Compound & Functional & Remark & Change in enthalpy on reaction, ΔH, at 298 K [eV] \\
\hline
reaction 3 MoO2Br2(g) + 4 H2(g) → Mo(s) + 2 MoOBr3(g) + 4 H2O(g) & ωB97M(2) with measured sublimation enthalpies & the same calculation in ωB97M-V missed its lab check & -0.17 \\
reaction RuH2(PF3)4(g) + O3(g) → Ru(s) + 4 PF3(g) + O2(g) + H2O(g) & CCSD(T) with measured sublimation enthalpies & - & -1.72 \\
reaction RhCp(CO)2(g) + 10 HCOOH(g) → Rh(s) + 17 CO(g) + 15/2 H2(g) + 5 H2O(g) & ωB97M(2) with measured sublimation enthalpies & the same calculation in ωB97M-V missed its lab check & 9.40 \\